DFT results

formula	space group	functional	result
Sn7Si2C	R3m	DFT (LDA)	mean density of states in a window of roughly ±0.2 eV centred on E_F 0.267 states/eV per atom
MgIn4Sb4S	R3m	PET-OMat-S (machine-learned potential)	mean atomic volume 34.1 Å^3/atom